Computed values

formula, symmetry, case, theory, remark, result
bixbyite In2O3, Ia-3, "N on O's site next to N on O's site, charge +2, C2 symmetry", r²SCAN, -, N-N bond distance at the defect site 1.292 Å; total spin moment m_spin 2 μB
wurtzite AlN, P63mc, "Ga on Al's site next to interstitial N, charge +3, C1 symmetry", PBEsol at r²SCAN's lattice, the structure may be metastable in r2SCAN, N-N bond distance at the defect site 1.141 Å